DFT results

formula; symmetry; system; functional; result
lithium tetrathioantimonate (Li3SbS4); P-43m; (001)-plane biaxial strain: -0.5%; MACE-MPA-0 (machine-learned potential); "elastic strain energy 0.147 meV atom⁻¹; average in-plane stress (tensile positive) -0.213 GPa"
chalcopyrite CuGaTe2; I-42d; +1.5% uniaxial strain along [001], other dimensions held; DFT (PBEsol); "elastic strain energy 1.462 meV atom⁻¹; uniaxial stress (+ tensile, − compressive) 1.159 GPa"
PbCdSn2Se4; C2/m; +3% biaxial strain in the (010) plane, other dimensions held; DFT (PBEsol); "elastic strain energy 16.90 meV atom⁻¹; average in-plane stress (tensile positive) 3.201 GPa"
ordered Si0.5Ge0.25Sn0.25; P3m1; (10-10)-plane biaxial strain: -1%; DFT (PBEsol); "elastic strain energy 2.059 meV atom⁻¹; average in-plane stress (tensile positive) -1.396 GPa"